Compound; Space group; Theory; Remark; Result
Sc2ZnSnO6; R3, No. 146; TASK; -; hole effective mass (harmonic mean over directions) 2.111 m_0
SnHfSi2O8; P2/m; PBEsol; -; "hole effective mass (harmonic mean over directions) 1.474 m_0; arithmetic mean of the Voigt and Reuss shear moduli 133.5 GPa; VRH Young's modulus 340.0 GPa; Poisson's ratio ν_H in the Hill approximation 0.273; polycrystalline longitudinal sound velocity 8.026 km/s"
Y2ScInN4; Pmmm, No. 47; LDA; -; hole effective mass (harmonic mean over directions) 0.316 m_0
GaPS2TeSe; P1; r2SCAN; -; hole effective mass (harmonic mean over directions) 0.698 m_0
MgZn2S2Te; P3m1, No. 156; GLLB-SC; -; hole effective mass (harmonic mean over directions) 0.314 m_0
Al4Se3SCl4; P1, No. 1; vdW-DF-cx; -; hole effective mass (harmonic mean over directions) 1.598 m_0
Li6As2O6SeS; R3, No. 146; PBEsol; -; hole effective mass (harmonic mean over directions) 1.772 m_0
Sc2Al3AgSe8; Imm2, No. 44; PBEsol; doubtful: the gap is so narrow that the bands may be inverted; hole effective mass (harmonic mean over directions) 0.378 m_0